Calculated properties

Task: estimate the r²SCAN+U+rVV10 result for tetragonal LiTlMnBr4 in No. 82.
Answer: electron effective mass 12.00 m_e

Q: What does r²SCAN give for tetragonal Y5NiIr4 in No. 123?
A: The volume is 19.8 Å³/atom.